At the r²SCAN level, La2SiO4(CN2) (P21/c) shows a specific isochoric heat capacity cv at T = 298 K of 0.425 kJ/(kg K).